Simulation summary

With PBE, we obtain for Ta5Nb3C8 (space group R3m, rhombohedral) (-0.75% [0001] uniaxial strain) a mean transverse normal strain of 0.205 %.
With PBE+D3(BJ), we obtain for SbNbTe4 (space group P-6m2, hexagonal) (+1.2% [1-100] uniaxial strain) a mean transverse normal strain of -0.441 %.
With LDA, we obtain for Ge9Si (space group R3m, rhombohedral) (-2% [11-20] uniaxial strain) a mean transverse normal strain of 0.394 %.
Calculations on Al4ZrC4 (space group P-3m1) (+2% uniaxial strain along [1-100]) with r2SCAN yield a mean transverse normal strain of -0.419 %.
With PBEsol, we obtain for lanthanum indate (space group R-3c, rhombohedral) (+2% [0001] uniaxial strain) a mean transverse normal strain of -0.445 %.
Calculations on PbSnTe2 (space group P4/mmm, tetragonal) (+0.8% [001] uniaxial strain) with r2SCAN yield a mean transverse normal strain of -0.037 %.
With PBEsol, we obtain for Co2NiAg (space group P3m1, trigonal) (-0.5% [0001] uniaxial strain) a mean transverse normal strain of 0.112 %.
Calculations on AuLi5Cl6 (space group R3, rhombohedral) (+1.2% [0001] uniaxial strain) with PBE yield a mean transverse normal strain of -0.456 %.
Calculations on In6As3SbP2 (space group P31m, trigonal) (-1% [0001] uniaxial strain) with PBEsol yield a mean transverse normal strain of 0.226 %.
Calculations on Bi2Se (space group P-3m1, trigonal) (+2.4% [11-20] uniaxial strain) with PBE+D3(BJ) yield a mean transverse normal strain of -0.827 %.
Calculations on CdZnS2 (space group P3m1, trigonal) (+2% [0001] uniaxial strain) with PBEsol yield a mean transverse normal strain of -0.605 %.
With PBE, we obtain for V2W3N5 (space group P-6m2, hexagonal) (-1.2% [0001] uniaxial strain) a mean transverse normal strain of 0.304 %.
With PBE, we obtain for CoCu5Sn6 (space group P-3m1) (+1% uniaxial strain along [1-100]) a mean transverse normal strain of -0.350 %.
Calculations on MgNi4S6 (space group R-3, rhombohedral) (-1.5% [0001] uniaxial strain) with r2SCAN yield a mean transverse normal strain of 0.493 %.
Calculations on TaWCo6 (space group P-6m2, hexagonal) (-3% [0001] uniaxial strain) with PBEsol yield a mean transverse normal strain of 0.812 %.
Calculations on β-CdH2O2 (+3% [11-20] uniaxial strain) with r²SCAN+rVV10 yield a mean transverse normal strain of -1.014 %.
With PBEsol, we obtain for HfSnSi2O8 (space group I-4m2, tetragonal) (-1% [001] uniaxial strain) a mean transverse normal strain of 0.327 %.
Calculations on Si8Ge3C3Sn2 (space group P3m1, trigonal) (+2% [0001] uniaxial strain) with PBE yield a mean transverse normal strain of -0.652 %.
Calculations on Cu2InGaSe4 (space group I-4, tetragonal) (+4.5% [001] uniaxial strain) with PBEsol yield a mean transverse normal strain of -1.704 %.
Calculations on MnCo4Ni3 (space group P-4m2, tetragonal) (+2% [001] uniaxial strain) with PBE yield a mean transverse normal strain of -0.694 %.
With PBE, we obtain for rhombohedral BTO (space group R3m, rhombohedral) (-1% [0001] uniaxial strain) a mean transverse normal strain of 0.091 %.
Calculations on HfZrN2 (space group P4/mmm, tetragonal) (-0.5% [110] uniaxial strain) with PBE yield a mean transverse normal strain of 0.088 %.
With PBE, we obtain for HfTi2Nb2N5 (space group R3m) (+1% uniaxial strain along [0001]) a mean transverse normal strain of -0.297 %.
Calculations on Cd3Ga2O6 (space group R3m, rhombohedral) (+1.5% [11-20] uniaxial strain) with PBEsol yield a mean transverse normal strain of -0.652 %.